DFT results

InGaZnO₄ with an amorphous structure, O atom (bonded to 2 In, 1 Ga and 1 Zn; 3.16 Å from the defect) at an O vacancy (charge +2; the missing O was bonded to 2 In, 1 Ga and 1 Zn; nearest metals Ga at 2.1 Å, In at 2.4 Å, Zn at 2.6 Å, In at 2.8 Å and Zn at 3.2 Å) / r2SCAN meta-GGA (remark: such values missed their lab check; a learned potential made the glass; includes a lasting rearrangement of the glass) / ¹⁷O quadrupole coupling constant (C_Q) 2.31 MHz / quadrupole asymmetry parameter η 0.86